compound  symmetry  system  theory  density of states within about 0.4 eV of the Fermi level [states/eV per atom]
V2W  I4/mmm  neutral O interstitial, 27-atom cell  DFT (PBEsol)  0.922
Hf₃WAl₈  Cm  -  r2SCAN meta-GGA  0.447